First-principles data

| Compound | System | Theory | Remark | Result |
|---|---|---|---|---|
| monoanion [Co(C$_{3}$H$_{2}$O$_{4}$)(OH)(H$_{2}$O)$_{3}$]⁻ in water solution | octahedral, quartet, ligand bound by 2 carboxyl O; ligand, in any protonation state: malonate | ωB97M-V/SMD//B3LYP-D4 with no outer waters | - | HOMO energy level (E$_{HOMO}$) -9.114 eV; lowest unoccupied MO energy (orbital may be spatially diffuse) 0.656 eV; implicit-solvent free energy of solvation -388.4 kJ mol⁻¹; dipole moment in the center-of-mass frame 17.29 D |
| (110) face of bare tungsten | ordered monolayer of the phosphonic acid C18H39O3P (R-PO(OH)2 → RPO3* + H2, R = octadecyl) | BEEF-vdW on rev-vdW-DF2 geometries | not checked against measurements; a small difference, which magnifies errors | grafting energy per additional molecule between grafting densities of 3.54 and 4.04 nm⁻² (negative = favourable) -3.6 eV; grafting energy per additional molecule between grafting densities of 4.04 and 4.72 nm⁻² (negative = favourable) -4.7 eV |